Task: estimate the DFT (PBEsol) result for RuRh2Pt intermetallic (I-4m2).
Answer: direction-averaged resistivity scaling figure of merit (ρ0λ) 4.633 10⁻¹⁶ Ω m², basal-plane ρλ 4.332 10⁻¹⁶ Ω m², ρλ along the c-axis 5.381 10⁻¹⁶ Ω m², Poisson's ratio νH in the Hill approximation 0.257, longitudinal wave speed cL in a polycrystal 6.023 km s⁻¹ and speed of sound (shear waves, polycrystal) 3.446 km s⁻¹

Task: estimate the DFT (PBEsol) result for Ni2CuGa intermetallic (I-4m2).
Answer: direction-averaged resistivity scaling figure of merit (ρ0λ) 8.466 10⁻¹⁶ Ω m², basal-plane ρλ 10.75 10⁻¹⁶ Ω m², ρλ along the c-axis 5.939 10⁻¹⁶ Ω m², Poisson's ratio νH in the Hill approximation 0.349, longitudinal wave speed cL in a polycrystal 5.458 km s⁻¹ and speed of sound (shear waves, polycrystal) 2.632 km s⁻¹

Task: estimate the DFT (PBEsol) result for Ni2InSb (P-6m2).
Answer: direction-averaged resistivity scaling figure of merit (ρ0λ) 9.160 10⁻¹⁶ Ω m², basal-plane ρλ 7.249 10⁻¹⁶ Ω m², ρλ along the c-axis 19.38 10⁻¹⁶ Ω m², Poisson's ratio νH in the Hill approximation 0.328, longitudinal wave speed cL in a polycrystal 4.657 km s⁻¹ and speed of sound (shear waves, polycrystal) 2.355 km s⁻¹

Q: What does DFT (PBEsol) give for Y2PTe (R-3m)?
A: The direction-averaged resistivity scaling figure of merit (ρ0λ) is 19.74 10⁻¹⁶ Ω m², the basal-plane ρλ is 15.59 10⁻¹⁶ Ω m², the ρλ along the c-axis is 42.20 10⁻¹⁶ Ω m², the Poisson's ratio νH in the Hill approximation is 0.240, the longitudinal wave speed cL in a polycrystal is 5.089 km s⁻¹ and the speed of sound (shear waves, polycrystal) is 2.978 km s⁻¹.

Task: estimate the DFT (PBEsol) result for MgScAuPt intermetallic (P4mm).
Answer: direction-averaged resistivity scaling figure of merit (ρ0λ) 9.608 10⁻¹⁶ Ω m², basal-plane ρλ 10.45 10⁻¹⁶ Ω m², ρλ along the c-axis 8.282 10⁻¹⁶ Ω m², Poisson's ratio νH in the Hill approximation 0.345, longitudinal wave speed cL in a polycrystal 3.865 km s⁻¹ and speed of sound (shear waves, polycrystal) 1.881 km s⁻¹

Task: estimate the DFT (PBEsol) result for MgSrPdAg intermetallic (R3m).
Answer: direction-averaged resistivity scaling figure of merit (ρ0λ) 15.57 10⁻¹⁶ Ω m², basal-plane ρλ 13.75 10⁻¹⁶ Ω m², ρλ along the c-axis 21.20 10⁻¹⁶ Ω m², Poisson's ratio νH in the Hill approximation 0.274, longitudinal wave speed cL in a polycrystal 3.630 km s⁻¹ and speed of sound (shear waves, polycrystal) 2.025 km s⁻¹

Task: estimate the DFT (PBEsol) result for ScPt2Ga intermetallic (I4/mmm).
Answer: direction-averaged resistivity scaling figure of merit (ρ0λ) 42.87 10⁻¹⁶ Ω m², basal-plane ρλ 56.14 10⁻¹⁶ Ω m², ρλ along the c-axis 29.10 10⁻¹⁶ Ω m² and Poisson's ratio νH in the Hill approximation 0.385

Task: estimate the DFT (PBEsol) result for MgAgCu2 intermetallic (I4/mmm).
Answer: direction-averaged resistivity scaling figure of merit (ρ0λ) 7.923 10⁻¹⁶ Ω m², basal-plane ρλ 8.127 10⁻¹⁶ Ω m², ρλ along the c-axis 7.544 10⁻¹⁶ Ω m², Poisson's ratio νH in the Hill approximation 0.329, longitudinal wave speed cL in a polycrystal 4.632 km s⁻¹ and speed of sound (shear waves, polycrystal) 2.338 km s⁻¹

Q: What does DFT (PBEsol) give for Ta2AuMg intermetallic (P4/mmm)?
A: The direction-averaged resistivity scaling figure of merit (ρ0λ) is 9.042 10⁻¹⁶ Ω m², the basal-plane ρλ is 7.176 10⁻¹⁶ Ω m², the ρλ along the c-axis is 18.84 10⁻¹⁶ Ω m², the Poisson's ratio νH in the Hill approximation is 0.364, the longitudinal wave speed cL in a polycrystal is 3.757 km s⁻¹ and the speed of sound (shear waves, polycrystal) is 1.737 km s⁻¹.

Task: estimate the DFT (PBEsol) result for the zirconium aluminum carbide ZrAlC2 (P4/mmm).
Answer: direction-averaged resistivity scaling figure of merit (ρ0λ) 7.737 10⁻¹⁶ Ω m², basal-plane ρλ 12.10 10⁻¹⁶ Ω m², ρλ along the c-axis 4.496 10⁻¹⁶ Ω m², Poisson's ratio νH in the Hill approximation 0.271, longitudinal wave speed cL in a polycrystal 8.162 km s⁻¹ and speed of sound (shear waves, polycrystal) 4.573 km s⁻¹

Task: estimate the DFT (PBEsol) result for MgAuZn2 (I4/mmm).
Answer: direction-averaged resistivity scaling figure of merit (ρ0λ) 13.01 10⁻¹⁶ Ω m², basal-plane ρλ 11.91 10⁻¹⁶ Ω m², ρλ along the c-axis 15.97 10⁻¹⁶ Ω m², Poisson's ratio νH in the Hill approximation 0.337, longitudinal wave speed cL in a polycrystal 3.897 km s⁻¹ and speed of sound (shear waves, polycrystal) 1.935 km s⁻¹

Task: estimate the DFT (PBEsol) result for TaCu2Al (P4/mmm).
Answer: direction-averaged resistivity scaling figure of merit (ρ0λ) 10.35 10⁻¹⁶ Ω m², basal-plane ρλ 11.37 10⁻¹⁶ Ω m², ρλ along the c-axis 8.783 10⁻¹⁶ Ω m², Poisson's ratio νH in the Hill approximation 0.313, longitudinal wave speed cL in a polycrystal 5.128 km s⁻¹ and speed of sound (shear waves, polycrystal) 2.674 km s⁻¹

Q: What does DFT (PBEsol) give for the lanthanum rhodium selenide La2RhSe (R-3m)?
A: The direction-averaged resistivity scaling figure of merit (ρ0λ) is 17.80 10⁻¹⁶ Ω m², the basal-plane ρλ is 19.77 10⁻¹⁶ Ω m², the ρλ along the c-axis is 14.84 10⁻¹⁶ Ω m², the Poisson's ratio νH in the Hill approximation is 0.319, the longitudinal wave speed cL in a polycrystal is 3.978 km s⁻¹ and the speed of sound (shear waves, polycrystal) is 2.053 km s⁻¹.

Task: estimate the DFT (PBEsol) result for HfZrPdZn intermetallic (P4mm).
Answer: direction-averaged resistivity scaling figure of merit (ρ0λ) 11.77 10⁻¹⁶ Ω m², basal-plane ρλ 12.54 10⁻¹⁶ Ω m², ρλ along the c-axis 10.49 10⁻¹⁶ Ω m², Poisson's ratio νH in the Hill approximation 0.379, longitudinal wave speed cL in a polycrystal 4.198 km s⁻¹ and speed of sound (shear waves, polycrystal) 1.856 km s⁻¹

Q: What does DFT (PBEsol) give for the lanthanum zirconium nitride LaZrN2 (R-3m)?
A: The direction-averaged resistivity scaling figure of merit (ρ0λ) is 13.02 10⁻¹⁶ Ω m², the basal-plane ρλ is 13.12 10⁻¹⁶ Ω m², the ρλ along the c-axis is 12.82 10⁻¹⁶ Ω m², the Poisson's ratio νH in the Hill approximation is 0.238, the longitudinal wave speed cL in a polycrystal is 6.896 km s⁻¹ and the speed of sound (shear waves, polycrystal) is 4.044 km s⁻¹.

Q: What does DFT (PBEsol) give for NbPtCu intermetallic (P-6m2)?
A: The direction-averaged resistivity scaling figure of merit (ρ0λ) is 7.596 10⁻¹⁶ Ω m², the basal-plane ρλ is 9.060 10⁻¹⁶ Ω m², the ρλ along the c-axis is 5.740 10⁻¹⁶ Ω m², the Poisson's ratio νH in the Hill approximation is 0.336, the longitudinal wave speed cL in a polycrystal is 5.088 km s⁻¹ and the speed of sound (shear waves, polycrystal) is 2.531 km s⁻¹.